{"formula": "WAl5", "sg": "R32", "case": "-1% biaxial strain in the (10-10) plane", "xc": "r²SCAN", "cell volume per atom [Å^3/atom]": 14.9}
{"formula": "Al6W5Ru", "sg": "Immm", "xc": "PET-OMat-S (machine-learned potential)", "cell volume per atom [Å^3/atom]": 15.4}
{"formula": "Sn3Ge2Si", "sg": "P3m1", "case": "-1.5% biaxial strain in the (0001) plane", "xc": "HSE06", "DOS near E_F (about ±0.4 eV) [states/eV per atom]": 0.095}
{"formula": "TiRuRhAl", "sg": "F-43m", "xc": "LDA (VWN)", "calculated bandgap energy [eV]": 0.00}
{"formula": "CaTiPb2O6", "sg": "P4mm", "case": "-0.75% biaxial strain in the (001) plane", "xc": "HSE06", "calculated lowest direct bandgap [eV]": 3.131}
{"formula": "Co2PtPd8", "sg": "C2/m", "case": "on the lattice of Co2PtNi8", "xc": "optPBE-vdW", "total magnetic moment per atom [μB/atom]": 0.52}
{"formula": "Sc4FeAl3", "sg": "P4/mmm", "case": "+0.8% biaxial strain in the (001) plane", "xc": "LDA", "DOS near E_F (about ±0.2 eV) [states/eV per atom]": 0.411}
{"formula": "CaY2ZrO6", "sg": "R3", "case": "+4.5% shear strain between [0001] and [11-20]", "xc": "GGA-PBEsol", "calculated lowest direct bandgap [eV]": 4.652}
{"formula": "Ba3As2N", "sg": "P-62m", "xc": "r²SCAN", "E_form [eV atom⁻¹]": -0.94}
{"formula": "MgCePd2P2", "sg": "P-3m1", "xc": "PET-OMat-S (machine-learned potential)", "frequency of the lowest Γ-point optical mode (negative values denote imaginary frequencies) [1/cm]": 85.19}
{"formula": "Fe3IrSi4", "sg": "R3", "xc": "rMS-RPBEl", "DOS near E_F (about ±0.2 eV) [states/eV per atom]": 0.726, "spin polarization near E_F [%]": -36.77, "highest spin moment of any atom [Bohr magnetons]": 1.026}
{"formula": "Mn3Al2B2", "sg": "Cmmm", "case": "spins alternating (001) planes", "xc": "GGA-PBEsol", "D_calc [g cm⁻³]": 5.820, "⟨d_NN⟩ [Å]": 2.107}
{"formula": "BaGa2GeO6", "sg": "R3", "case": "R3 order with 33% unlike pairs", "xc": "WC", "m_e* [mₑ]": 0.42}
{"formula": "NbO", "sg": "Pm-3m", "case": "+2.25% shear strain between [001] and [110]", "xc": "r²SCAN", "DOS near E_F (about ±0.2 eV) [states/eV per atom]": 0.337, "energy relative to the unstrained structure [meV per atom]": 2.369, "τ [GPa]": 2.704}
{"formula": "NbW4CrN6", "sg": "P-6m2", "case": "spins alternating (10-10) planes", "xc": "HSE06", "calculated bandgap energy [eV]": 0.00}
{"formula": "As4SnS8", "sg": "F-43m", "case": "at 4.5 GPa", "xc": "DD-r²SCANH", "energy at which optical absorption first reaches 10 per micrometre [eV]": 2.171, "optical reflectivity at a wavelength of 589 nm [%]": 38.86, "refractive index at 589 nm": 4.286, "optical constant k at λ = 589 nm": 0.309, "refractive index at 193 nm": 1.511, "optical constant k at λ = 193 nm": 2.255}